Calculations on Mn substituting for Tc in LiCa2TcH6 (Fm-3m) (1 in 4) with r²SCAN yield a length of lattice vector a of 7.256 angstrom, an average nearest-neighbor distance at the 6-coordinate dopant site of 1.699 angstrom and a ΔV_atom/V_atom of -1.738 %.
Calculations on a neutral B vacancy (site 3 of 5) in AlB5P4As2 (P3m1) (36-atom cell, from the pure elements) with PBEsol yield a formation energy of 2.98 eV.